Computed values

Within PET-OMAD-S (machine-learned potential), Mg2Rh5B4 [#69] is found to have a G_Hill of 69.87 GPa, an E_Hill of 183.6 GPa and a VRH Poisson's ratio of 0.314.
Within SevenNet-l3i5 (machine-learned potential), ScZr5N6 [#12] is found to have a G_Hill of 125.0 GPa, an E_Hill of 318.8 GPa, a VRH Poisson's ratio of 0.275, a longitudinal acoustic velocity (polycrystalline average) of 7.777 km/s, a shear sound speed (polycrystalline) of 4.331 km/s and a Debye temperature from elastic wave velocities of 624.5 K.
Within PET-OMAD-S (machine-learned potential), Ti3CuPt2 [#123] is found to have a G_Hill of 66.24 GPa, an E_Hill of 175.5 GPa, an elastic modulus C11 of 245.3 GPa, an elastic modulus C12 of 118.9 GPa, an elastic modulus C13 of 134.8 GPa and an elastic modulus C33 of 234.0 GPa.
Within PBEsol, SrRuFeO6 [#149] (remark: doubtful) is found to have a G_Hill of 44.60 GPa, an E_Hill of 117.5 GPa, an elastic modulus C11 of 227.1 GPa, an elastic modulus C12 of 118.2 GPa, an elastic modulus C13 of 64.91 GPa and an elastic modulus C33 of 109.5 GPa.
Within r2SCAN, BaSrCaPbSe4 [#10] is found to have a G_Hill of 27.55 GPa, an E_Hill of 68.93 GPa, a Sr2CaPbSe4–Ba2CaPbSe4 mixing energy (P2/m endmembers as reference) of 15.52 meV per atom, a VRH Poisson's ratio of 0.251, a longitudinal acoustic velocity (polycrystalline average) of 3.961 km/s and a shear sound speed (polycrystalline) of 2.284 km/s.
Within MACE-MPA-0 (machine-learned potential), Ga4TaNb3O16 [#5] is found to have a G_Hill of 67.18 GPa, an E_Hill of 179.0 GPa, a largest normal-mode wavenumber at the simulation cell's Brillouin-zone center of 782.8 1/cm, a GaTaO4–GaNbO4 mixing energy (P2/c endmembers as reference) of -0.759 meV per atom, a VRH Poisson's ratio of 0.332 and a longitudinal acoustic velocity (polycrystalline average) of 6.562 km/s.
Within Stillinger-Weber (force field), CdZn3S3Te [#8] is found to have a G_Hill of 31.68 GPa, an E_Hill of 84.10 GPa, a VRH Poisson's ratio of 0.328, a longitudinal acoustic velocity (polycrystalline average) of 5.083 km/s, a shear sound speed (polycrystalline) of 2.574 km/s and a Debye temperature from elastic wave velocities of 301.6 K.
RbTlIn2I3Cl [#6] was studied in PET-MAD-S 1.6 (machine-learned potential), where its G_Hill equals 3.90 GPa, its E_Hill equals 10.36 GPa, its largest normal-mode wavenumber at the simulation cell's Brillouin-zone center equals 130.7 1/cm, its VRH Poisson's ratio equals 0.330, its longitudinal acoustic velocity (polycrystalline average) equals 1.832 km/s and its shear sound speed (polycrystalline) equals 0.924 km/s.
Within PET-OMat-S (machine-learned potential), Ba4Sr8Mg3In [I4mm] is found to have a G_Hill of 7.91 GPa, an E_Hill of 19.63 GPa, a largest normal-mode wavenumber at the simulation cell's Brillouin-zone center of 149.7 1/cm, a BaSr2Mg–BaSr2In mixing energy (P4mm endmembers as reference) of 4.344 meV per atom, a VRH Poisson's ratio of 0.240 and a longitudinal acoustic velocity (polycrystalline average) of 2.736 km/s.
Within SevenNet-l3i5 (machine-learned potential), Co2PdNi6 [C2/m] is found to have a G_Hill of 82.48 GPa, an E_Hill of 220.2 GPa, a VRH Poisson's ratio of 0.335, a longitudinal acoustic velocity (polycrystalline average) of 5.969 km/s, a shear sound speed (polycrystalline) of 2.975 km/s and a Debye temperature from elastic wave velocities of 441.4 K.
LaPtAs [P-6m2] was studied in PET-OMat-S (machine-learned potential), where its G_Hill equals 39.88 GPa, its E_Hill equals 105.5 GPa, its elastic modulus C11 equals 187.1 GPa, its elastic modulus C12 equals 107.3 GPa, its elastic modulus C13 equals 54.95 GPa and its elastic modulus C33 equals 124.1 GPa.
MnCoFe2Pd6Ni6 [#107] was studied in PET-OMat-S (machine-learned potential), where its G_Hill equals 73.62 GPa, its E_Hill equals 184.8 GPa, its largest normal-mode wavenumber at the simulation cell's Brillouin-zone center equals 254.3 1/cm, its MnFePd3Ni3–CoFePd3Ni3 mixing energy (P4mm endmembers as reference) equals -0.491 meV per atom, its VRH Poisson's ratio equals 0.256 and its longitudinal acoustic velocity (polycrystalline average) equals 4.784 km/s.
Within MACE-MPA-0 (machine-learned potential), Co4CuAg5Al4 [P-1] is found to have a G_Hill of 39.92 GPa, an E_Hill of 106.9 GPa, a largest normal-mode wavenumber at the simulation cell's Brillouin-zone center of 336.9 1/cm, a VRH Poisson's ratio of 0.339, a longitudinal acoustic velocity (polycrystalline average) of 4.564 km/s and a shear sound speed (polycrystalline) of 2.254 km/s.
Li2BaAsP [#42] was studied in PBEsol, where its G_Hill equals 39.09 GPa, its E_Hill equals 90.86 GPa, its Li2BaAs2–Li2BaP2 mixing energy (I4/mmm endmembers as reference) equals 8.163 meV per atom, its VRH Poisson's ratio equals 0.162, its longitudinal acoustic velocity (polycrystalline average) equals 4.833 km/s and its shear sound speed (polycrystalline) equals 3.069 km/s.
YFe4As2 [#136] was studied in MACE-MPA-0 (machine-learned potential), where its G_Hill equals 50.34 GPa, its E_Hill equals 131.2 GPa, its elastic modulus C11 equals 158.3 GPa, its elastic modulus C12 equals 104.7 GPa, its elastic modulus C13 equals 82.09 GPa and its elastic modulus C33 equals 148.8 GPa.
Within r2SCAN, MgAlFe2Ni4C2 [#139] (remark: doubtful: a missing or small moment may come from starting with too little spin, or none) is found to have a G_Hill of 108.7 GPa, an E_Hill of 279.6 GPa and a MgFeNi2C–AlFeNi2C mixing energy (P4/mmm endmembers as reference) of 44.57 meV per atom.
Within PET-MAD-S 1.6 (machine-learned potential), Li2HgHF6 [#12] is found to have a G_Hill of 23.37 GPa, an E_Hill of 60.77 GPa, a VRH Poisson's ratio of 0.300, a longitudinal acoustic velocity (polycrystalline average) of 4.008 km/s, a shear sound speed (polycrystalline) of 2.142 km/s and a Debye temperature from elastic wave velocities of 322.8 K.
SrSnCdSb2 [#36] was studied in PET-OMat-S (machine-learned potential), where its G_Hill equals 16.34 GPa, its E_Hill equals 42.39 GPa, its largest normal-mode wavenumber at the simulation cell's Brillouin-zone center equals 134.5 1/cm, its VRH Poisson's ratio equals 0.297, its longitudinal acoustic velocity (polycrystalline average) equals 3.088 km/s and its shear sound speed (polycrystalline) equals 1.660 km/s.
SrRhCoSi2 [#119] was studied in PET-OMat-S (machine-learned potential), where its G_Hill equals 59.10 GPa, its E_Hill equals 140.9 GPa, its elastic modulus C11 equals 186.7 GPa, its elastic modulus C12 equals 61.41 GPa, its elastic modulus C13 equals 47.43 GPa and its elastic modulus C33 equals 75.17 GPa.
Within MACE-MPA-0 (machine-learned potential), Sr6Sb3O2 [#139] is found to have a G_Hill of 24.41 GPa, an E_Hill of 59.61 GPa, an elastic modulus C11 of 61.60 GPa, an elastic modulus C12 of 23.97 GPa, an elastic modulus C13 of 18.24 GPa and an elastic modulus C33 of 76.96 GPa.
Within PET-MAD-S 1.6 (machine-learned potential), ZrMoHfTaC2N2 [#12] is found to have a G_Hill of 134.7 GPa, an E_Hill of 341.4 GPa, a largest normal-mode wavenumber at the simulation cell's Brillouin-zone center of 634.9 1/cm, a VRH Poisson's ratio of 0.268, a longitudinal acoustic velocity (polycrystalline average) of 6.246 km/s and a shear sound speed (polycrystalline) of 3.518 km/s.
Within MACE-MPA-0 (machine-learned potential), ZnPbSe2 [P4/mmm] is found to have a G_Hill of 24.59 GPa, an E_Hill of 64.03 GPa, a PbSe–ZnSe mixing energy (Fm-3m endmembers as reference) of 163.8 meV per atom, a VRH Poisson's ratio of 0.302, a longitudinal acoustic velocity (polycrystalline average) of 3.485 km/s and a shear sound speed (polycrystalline) of 1.856 km/s.
MnCo5Ga6 [#71] was studied in MACE-MPA-0 (machine-learned potential), where its G_Hill equals 62.88 GPa, its E_Hill equals 165.7 GPa, its VRH Poisson's ratio equals 0.317, its longitudinal acoustic velocity (polycrystalline average) equals 5.203 km/s, its shear sound speed (polycrystalline) equals 2.691 km/s and its Debye temperature from elastic wave velocities equals 389.2 K.
Within Stillinger-Weber (force field), Cd3Zn2S3Te2 [#8] is found to have a G_Hill of 32.12 GPa, an E_Hill of 82.67 GPa, a VRH Poisson's ratio of 0.287, a longitudinal acoustic velocity (polycrystalline average) of 4.538 km/s, a shear sound speed (polycrystalline) of 2.481 km/s and a Debye temperature from elastic wave velocities of 277.8 K.